{"compound": "dried a-SiO2 slab with a free OH coverage of 1.4 nm⁻² and strained Si exposed at the surface", "system": "surface O atom (bonded to Si, and to Si of the adsorbate; 0.9 Å below the adsorbate-free surface's top heavy atom) beside reacted SiH(NMe2)3 (split into C4H13N2Si (on O) and C2H6N (on Si)), coverage 0.69 per nm²", "method": "r2SCAN ΔSCF on r2SCAN+rVV10 geometries", "remark": "its lab check passed, but had no case like this; one small patch, and a learned potential made the glass; the surface is metastable, as it has a lower form; other products may be lower", "binding energy E_b of the oxygen 1s level with respect to the vacuum level of the surface without adsorbates (calibrated to one measured line) [eV]": 537.62, "oxygen 1s core-electron binding energy shift (ΔCEBE) from the same level in the substrate [eV]": -0.55, "initial-state contribution to the O 1s core-level shift relative to the substrate peak [eV]": -0.32, "O 1s final-state shift vs. the substrate line [eV]": -0.23}
{"compound": "OH-terminated amorphous Al2O3 (7.2 OH nm⁻²)", "system": "surface O atom (bonded to Al, and to Si of the adsorbate; 0.1 Å below the adsorbate-free surface's top heavy atom) beside the adsorbed product of the step O-H* + SiMe3(NMe2) → O-SiMe3* + HNMe2, coverage 0.90 per nm²", "method": "PBEsol ΔSCF on r2SCAN+rVV10 geometries", "remark": "its lab check passed, but had no case like this; one small patch, and a learned potential made the glass; the surface is metastable, as it has a lower form; the product may have lower forms", "binding energy E_b of the oxygen 1s level with respect to the vacuum level of the surface without adsorbates (calibrated to one measured line) [eV]": 535.44, "oxygen 1s core-electron binding energy shift (ΔCEBE) from the same level in the substrate [eV]": -0.60}
{"compound": "clean monoclinic HfO2(001) surface", "system": "surface O atom (bonded to 2 Hf; level with the adsorbate-free surface's top heavy atom) beside intact adsorbed pyridine, coverage 0.95 per nm²", "method": "r2SCAN ΔSCF on r2SCAN+rVV10 geometries", "remark": "its lab check passed, but had no case like this; the surface is metastable, as it has a lower form; a bond of the surface opens", "binding energy E_b of the oxygen 1s level with respect to the vacuum level of the surface without adsorbates (calibrated to one measured line) [eV]": 534.92, "oxygen 1s core-electron binding energy shift (ΔCEBE) from the same level in the substrate [eV]": -1.13, "initial-state contribution to the O 1s core-level shift relative to the substrate peak [eV]": -1.15, "O 1s final-state shift vs. the substrate line [eV]": 0.02}
{"compound": "Ru(0001), with a full layer of H in fcc hollows", "system": "O atom (in HO4Ru; bonded to Ru, and to 3 Ru of the surface) of reacted RuO4 (turned into HO4Ru (with H from the slab, on Ru)), coverage 0.99 per nm²", "method": "PBEsol ΔSCF on r2SCAN+rVV10 geometries", "remark": "its lab check passed, but had no case like this; other products may be lower", "Fermi-referenced O 1s XPS binding energy calibrated to a single measured peak [eV]": 531.11}
{"compound": "clean Mo(110)", "system": "O atom (in C5O5W; bonded to C; one of 2 alike) of the adsorbed product of the step W(CO)6 → W(CO)5* + CO*, coverage 0.89 per nm²", "method": "PBEsol ΔSCF on r2SCAN+rVV10 geometries", "remark": "its lab check passed, but had no case like this; the product may have lower forms", "Fermi-referenced O 1s XPS binding energy calibrated to a single measured peak [eV]": 532.45}
{"compound": "amorphous Al2O3 capacitor with TiN(001) electrodes", "system": "O atom (bonded to 4 Al at 1.89 to 2.03 Å; 3.9 Å into the amorphous Al2O3 from the electrode's outer plane) in a stack", "method": "r2SCAN ΔSCF", "remark": "atoms' shifts narrowly missed their lab check; one small model of the interface; the stack has a lower, rebuilt form; the oxide's binding energies are probably too high", "XPS binding energy of O 1s with respect to the Fermi level, calibrated to a single experimental line [eV]": 532.87}
{"compound": "clean Si(100)-p(2×2) with buckled dimers", "system": "O atom (in C5MoO5; bonded to C; O-C 1.15 Å; one of 3 alike) of reacted Mo(CO)6 (split into C5MoO5 (on Si) and CO (on Si)), coverage 0.85 per nm²", "method": "HSE06 ΔSCF on r2SCAN+rVV10 geometries", "remark": "its lab check passed, but had no case like this; other products may be lower", "binding energy E_b of the oxygen 1s level with respect to the vacuum level of the surface without adsorbates (calibrated to one measured line) [eV]": 538.37}